Calculated properties

We ran AM05 on Pd8Li (No. 139) and found that its calculated bandgap energy is 0.00 eV.
We ran DFT-HSE06 on KNa2AsO4 (I-42m) and found that its calculated bandgap energy is 5.45 eV.
When LiZrCoPb (No. 131) is calculated with DFT-HSE06, the calculated bandgap energy is 0.00 eV.
We ran PBEsol+DMFT on ZrV2WN2 (P21/m) and found that its calculated bandgap energy is 0.00 eV.
When TaTi2S2Se4 (No. 8) (under biaxial strain of -0.5% in the (001) plane) is calculated with HSEsol, the calculated bandgap energy is 0.00 eV.
We ran DFT-PBEsol on Y2Zn2Cd (No. 127) and found that its calculated bandgap energy is 0.00 eV.
We ran GLLB-SC on tetragonal perovskite SrZrO3 (under an applied pressure of 12 GPa) and found that its calculated bandgap energy is 7.02 eV.
We ran HSE12s on SrAu2GeS2Se2 (No. 18) (P21212 configuration, 46% heteroatomic pairs) (remark: doubtful: the cells may differ in a second way, such as a distortion that only some of them made, so their differences needn't come from the stated change) and found that its calculated bandgap energy is 2.46 eV.
We ran DFT-r2SCAN on Bi2TeO6 (Cmce) (-3% biaxial strain in the (100) plane, other dimensions held) and found that its calculated bandgap energy is 2.27 eV.
We ran DFT-HSE06 on TaNb2MoC4 (No. 2) (P-1 configuration) and found that its calculated bandgap energy is 0.00 eV.
We ran DFT-HSE06 on Au2MoO4 (No. 227) and found that its calculated bandgap energy is 1.98 eV.
We ran r2SCAN0 on BaAl2HfO6 (No. 123) and found that its calculated bandgap energy is 4.47 eV.
We ran revM11 on MgCd2Hg2Se5 (I-4m2) (+1.6% biaxial strain in the (001) plane, other dimensions held) (remark: doubtful: the k-mesh, or the interpolation on it, may be too coarse) and found that its calculated bandgap energy is 6.02 eV.
When FeOI (P2/c) is calculated with r2SCAN+rVV10, the calculated bandgap energy is 0.58 eV.
When ordered Mg0.25Cd0.75S0.5Se0.5 (No. 160) (under biaxial strain of +3% in the (0001) plane) is calculated with DFT-HSE06, the calculated bandgap energy is 1.12 eV.
When CuGa2SbS2 (No. 119) (at the lattice parameters of CuGa2AsS2) is calculated with MVS, the calculated bandgap energy is 0.40 eV.
We ran M06-SX on RhAgCuAl5 (No. 156) and found that its calculated bandgap energy is 0.00 eV.
When InAs2Al2P5 (No. 20) is calculated with optPBE-vdW, the calculated bandgap energy is 0.49 eV.
We ran DFT-PBEsol on rhombohedral Lu6MoO12 (at the lattice parameters of Y6MoO12) and found that its calculated bandgap energy is 2.06 eV.
When C6H2Cl2O4 (P21/c) (at 1.5 GPa) is calculated with DSH, the calculated bandgap energy is 3.00 eV.
When Nb3Fe (No. 123) is calculated with PBEsol+DMFT, the calculated bandgap energy is 0.00 eV.
When Cu4ZnAl (No. 12) is calculated with PBEsol+D3(BJ), the calculated bandgap energy is 0.00 eV.
We ran HSE06+D3(BJ) on ScAgP2Se6 (No. 163) and found that its calculated bandgap energy is 2.42 eV.
We ran mBEEF on Ag7Cu (No. 123) and found that its calculated bandgap energy is 0.00 eV.
We ran DFT-HSE06 on ordered ZrRhGa0.5Al0.5 (No. 187) and found that its calculated bandgap energy is 0.00 eV.
When NbRu2Ni (No. 123) (under biaxial strain of -2.4% in the (100) plane) is calculated with DFT (LDA), the calculated bandgap energy is 0.00 eV.
When Zr4NiIrGe2Si2 (Cm) is calculated with DFT-HSE06, the calculated bandgap energy is 0.00 eV.
When Pr2O2S (No. 164) is calculated with DFT (LDA), the calculated bandgap energy is 0.00 eV.
When PtCu3 (Pm-3m) (+2% biaxial strain in the (110) plane, other dimensions held) is calculated with DFT-HSE06, the calculated bandgap energy is 0.00 eV. In experiments on unstrained PtCu3 (ordered L1_2, Pm-3m), the band gap is 0 eV (metallic, no gap).
We ran MS2 on CaIn5O8 (No. 216) and found that its calculated bandgap energy is 0.00 eV.
We ran DFT-HSE06 on Ti2AlC MAX phase (P63/mmc) (-2% uniaxial strain along [0001]) and found that its calculated bandgap energy is 0.00 eV. When unstrained Ti2AlC (MAX phase, P63/mmc) is measured, the band gap is 0 eV (a metal, no gap).
When SrO2 (No. 15) is calculated with DFT-r2SCAN, the calculated bandgap energy is 3.47 eV.